{"formula": "ordered W0.5Mo0.5Ru", "sg": "I4/mmm", "xc": "PBEsol", "D(E) averaged from about 0.2 eV below to about 0.2 eV above E_F [states/eV per atom]": 1.010, "⟨v_F⟩ [10⁵ m/s]": 5.688, "Voigt–Reuss–Hill shear modulus [GPa]": 136.2, "E_Hill [GPa]": 357.4, "elastic stiffness coefficient c11 [GPa]": 429.7, "elastic stiffness coefficient c12 [GPa]": 258.0}
{"formula": "GeSi6C", "sg": "R3m", "case": "10 GPa", "xc": "MS1", "D(E) averaged from about 0.2 eV below to about 0.2 eV above E_F [states/eV per atom]": 0.025}
{"formula": "NbTi2Ru3", "sg": "P4/mmm", "xc": "LDA", "D(E) averaged from about 0.2 eV below to about 0.2 eV above E_F [states/eV per atom]": 0.648}
{"formula": "Y2GeC", "sg": "R-3m", "case": "in the unit cell of Y2SnC", "xc": "LDA", "D(E) averaged from about 0.2 eV below to about 0.2 eV above E_F [states/eV per atom]": 0.330, "⟨v_F⟩ [10⁵ m/s]": 5.457}
{"formula": "Ti4RuPd", "sg": "P4/mmm", "case": "-2% biaxial strain in the (001) plane", "xc": "LDA", "remark": "doubtful: the average over energy may be far from the value at the Fermi level itself, and can even change the other way", "D(E) averaged from about 0.2 eV below to about 0.2 eV above E_F [states/eV per atom]": 0.745}
{"formula": "alpha-yttrium trialuminide", "xc": "MS0", "remark": "doubtful", "D(E) averaged from about 0.2 eV below to about 0.2 eV above E_F [states/eV per atom]": 0.302}
{"formula": "LuHI", "sg": "R-3m", "xc": "vdW-DF-cx", "remark": "doubtful: the average over energy may be far from the value at the Fermi level itself, and can even change the other way", "D(E) averaged from about 0.2 eV below to about 0.2 eV above E_F [states/eV per atom]": 0.192}
{"formula": "PdAl2", "sg": "P-62m", "xc": "HSE06", "D(E) averaged from about 0.2 eV below to about 0.2 eV above E_F [states/eV per atom]": 0.277}
{"formula": "V2WTi", "sg": "Fm-3m", "case": "3 GPa", "xc": "PBEsol", "D(E) averaged from about 0.2 eV below to about 0.2 eV above E_F [states/eV per atom]": 1.687, "⟨v_F⟩ [10⁵ m/s]": 3.849}
{"formula": "CuAsTe", "sg": "P-3m1", "xc": "r2SCAN", "D(E) averaged from about 0.2 eV below to about 0.2 eV above E_F [states/eV per atom]": 0.311}
{"formula": "Ti2GeSi2", "sg": "Immm", "case": "on the lattice of Ti2PtSi2", "xc": "HSEsol", "D(E) averaged from about 0.2 eV below to about 0.2 eV above E_F [states/eV per atom]": 0.528}
{"formula": "tungsten mononitride (WN)", "sg": "P63/mmc", "xc": "optB86b-vdW", "D(E) averaged from about 0.2 eV below to about 0.2 eV above E_F [states/eV per atom]": 0.408, "⟨v_F⟩ [10⁵ m/s]": 7.889, "ΔE relative to Cm [meV atom⁻¹]": 145.5}